Simulation summary

Crystal  Symmetry  Case  Functional  Average volume per atom [A^3/atom]
Mg2PRh3  Cmmm, no. 65  nonmagnetic calculation  DFT-r2SCAN  13.8
LaMo2O6  P-31m, no. 162  -  DFT-r2SCAN  13.8
LaSc3Se6  P21/m, no. 11  -  DFT-HSE06  24.1
Ge3Lu8MnO20  P1, no. 1  -  DFT-r2SCAN  13.3